Calculated properties

Crystal, System, Theory, Remark, Result
"Hf(NMe2)4 adsorbed on W(110), with half a layer of O in threefold hollows (2×1)", "coverage 0.88 per nm², reacted: split into HfC6H18N3 (on O and W) and C2H6N (on W), 1 Hf-N bond opened", vdW-DF2, not checked against measurements; other products may be lower, reactive adsorption energy from the gas (negative if exothermic) -1.83 eV
the reaction Ru(cymene)(tmm)* → Ru(CH2C(CH)CH2)(cymene)* + H* on Ru(0001) precovered with 5.0 H per nm², "1.59 nm² cell, cymene: p-cymene, tmm: trimethylenemethane", optB88-vdW//rev-vdW-DF2, the same calculation in rev-vdW-DF2 missed its lab check on clean surfaces' barriers; the search may have missed a lower arrangement of the layer; the clean surface's value is doubtful, "energy of the transition state less that on the clean surface, both relative to the gas 0.20 eV"
diamond cubic silicon, "Pb_Si defect, charge-neutral", r²SCAN, -, distance from Pb to Si (the 4 nearest Si) 2.58 Å; stretching force constant between Pb and Si (the 4 nearest Si) 7.4 eV/Å²
amorphous Al2O3 with 7.2 OH per nm², "reaction Mo(CO)6 → Mo(CO)5* + CO at a full inhibitor layer of butylamine (bound by BuNH2 + OH* → C4H10N* + H2O; 3.6 per nm²), less one molecule per cell,, 1.11 nm² cell, gas at 10 Pa", transition-state theory on HSE06-D3(BJ)//r2SCAN+rVV10, not checked against measurements; an unconfirmed saddle; one patch of a glass that a learned potential made; the separated products may be too high; the slab has a lower form; with estimated vibrations, "log10 of the net rate per site in s⁻¹, ignoring competing reactions (150 °C) -6.1; log10 of the net rate per site in s⁻¹, ignoring competing reactions (250 °C) -4.9; log10 of the net rate per site in s⁻¹, ignoring competing reactions (350 °C) -4.1"